DFT results

## MnPdNiAu [I-4m2], Zn substituting for Ni, 1/8 substitution
r²SCAN+rVV10 results
remark: doubtful
DOS near E_F (about ±0.4 eV): 0.592 states/eV per atom
spin polarization near the Fermi level: -6.36 %
total spin magnetic moment of the cell: 0.464 μB
largest on-site spin moment: 4.174 μB

## 5H-CaAlSi
r2SCAN meta-GGA results
DOS near E_F (about ±0.4 eV): 0.320 states/eV per atom